DFT results

Formula & Symmetry & System & Method & Remark & Result \\
\hline
bare hexagonal La$_2$O$_3$(0001) & - & ordered monolayer of the phosphonic acid C18H39O3P (R-PO(OH)2 → RPO3H* + H*, R = octadecyl, H* on a surface anion), 2.99 molecules per nm², 2 per cell & optB88-vdW on rev-vdW-DF2 geometries & this kind of calculation missed its lab check; such changes were mostly too negative; protons moved, so the layer isn't quite the equation's product; includes a rearrangement of the surface & coating-induced work function change Δφ from the vacuum level shift under flat-band conditions -0.52 eV \\
amorphous oxide of In and Zn in the atomic ratio 5:1 & - & In atom (bonded to 5 O; 3.84 Å from the defect) at interstitial H (charge -1; as a hydroxyl; nearest metals Zn at 2.5 Å, Zn at 2.7 Å, In at 2.8 Å, In at 2.8 Å and In at 2.9 Å) & r²SCAN & not checked against measurements; a learned potential made the glass; it may ionize in a larger cell; metals trap two of the electrons, and in HSE06 such forms are almost never as stable as charge +1; without the cell's charged background, about 0.2 eV higher per unit of positive charge; with the core hole its sign may differ & initial-state contribution to the In 1s binding energy shift from the average over In atoms in the defect-free film 0.15 eV; initial-state indium 1s core-electron binding energy minus that of the same atom without the defect -0.07 eV \\
O vacancy with added NH near the interface of amorphous SiO$_2$ on amorphous InGaZnO$_4$ & - & 1.3 Å into the amorphous InGaZnO4 from interface 1 & TASK & one site in one model; a metastable level in HSE06; the glass itself may hold the carrier; the passivant doesn't stay bonded at the defect; the defect moves or rebonds away from this site; an unsure charge correction; the same calculation in HSE06 missed its lab check & E$_t$ − E$_v$ (+6/+5), a-InGaZnO$_4$ 0.27 eV \\
amorphous oxide of In and Zn in the atomic ratio 1:1 & - & O atom (bonded to 1 In and 3 Zn; to 2 In and 2 Zn without the defect; 1.99 Å from the defect) at an O vacancy holding one H (charge -1; as H on metal; the missing O was bonded to 1 In and 2 Zn; nearest metals Zn at 1.7 Å, Zn at 1.9 Å, In at 2.1 Å, Zn at 3.3 Å and Zn at 3.5 Å) & LAK on r2SCAN geometries & such values missed their lab check; a learned potential made the glass; it may ionize in a larger cell; metals trap two of the electrons, and in HSE06 such forms are almost never as stable as charge +1 & ¹⁷O NMR quadrupolar coupling parameter C_Q 3.53 MHz \\
alpha-alumina & - & Y dopant on an Al site neighboring the O self-interstitial, charge 0, atom: O with 1 O at 1.43 Å, 1 Al at 1.72 Å and 1 Y at 2.36 Å, part of the defect & r²SCAN & - & ground-state Bader charge of O -0.78 e; O Bader charge variation ΔQ with respect to the perfect lattice 0.89 e \\
hydroxylated monoclinic ZrO$_2$($\bar{1}$11) carrying 2.3 on-top (terminal) OH, 2.3 bridging OH and 2.3 H$_2$O per square nanometre & - & etch step HF(g) → F (on 1 Zr) + H (on 1 O) (HF splitting its H-F bond, starting over Zr and O), 1.33 nm² cell & HSE06-D3(BJ)//r2SCAN+rVV10 & not checked against measurements & activation barrier relative to the adsorbed reactants 0.05 eV; TS energy relative to isolated reactants -0.72 eV; activation energy of the reverse reaction 0.86 eV \\
the reaction Zr(CH3)Cp2* → ZrCp2* + CH3* on Al-terminated D023-ZrAl3(110) & - & - & optB88-vdW//rev-vdW-DF2 & this method puts whole depositions too far uphill & energy of reaction with all species adsorbed separately 0.05 eV \\
sinoite (disilicon dinitride oxide) & - & Mn dopant on a Si site, net spin 3 μB at charge 0 and 4 μB at charge -1 & DD-r2SCAN & - & transition level ε(0/−) measured from the VBM 2.57 eV; transition level ε(0/−) measured down from the CBM 5.48 eV \\
ordered Hf$_{0.5}$Zr$_{0.5}$O$_2$ & No. 7 & Sr dopant on a Hf site neighboring an Y dopant on a Zr site, polar orthorhombic phase, Hf and Zr in alternate (001) planes, charge -1, atom: O with 1 O at 1.49 Å, 1 Hf at 2.08 Å, 1 Y at 2.24 Å and 1 Sr at 2.64 Å, 2.2 Å from the defect & r²SCAN & - & ground-state Bader charge of O -0.75 e; O Bader charge variation ΔQ with respect to the perfect lattice 0.57 e \\
GaAs (F-43m) with P on 6.25% of the As sites (1.4×10²¹ cm⁻³) & - & periodic array of neutral dopants, at the undoped r2SCAN lattice, no spin-orbit coupling & r²SCAN & not checked against measurements & rms electron–defect scattering matrix element of the dopant multiplied by supercell volume Ω, for q = 1.11 Å⁻¹ at 0.41 eV from the conduction band edge 2 eV Å³ \\
Ta(NtBu)(NEt2)3 adsorbed on bare Pd(111) & - & coverage 0.61 per nm², intact & r2SCAN+rVV10 & - & net atoms-in-molecules (Bader) charge on the adsorbate 0.43 e; ΔΦ$_{ads}$ -1.49 eV \\
amorphous InGaZnO4 with 6.9 OH per nm² & - & C atom (in C4H13N2OZr; bonded to 3 H and N; one of 4 alike) of the adsorbed product of the step O-Zr(NMe2)3* + H2O → O-Zr(NMe2)2(OH)* + HNMe2 (earlier: Zr(NMe2)4 binds at O-H and loses NMe2 as HNMe2), coverage 0.86 per nm² & PBEsol ΔSCF on r2SCAN+rVV10 geometries & its lab check passed, but had no case like this; one small patch, and a learned potential made the glass; the surface is metastable, as it has a lower form; the product may have lower forms & BE(C 1s) relative to E$_{vac}$ of the surface prior to adsorption (single-line experimental calibration) 290.51 eV \\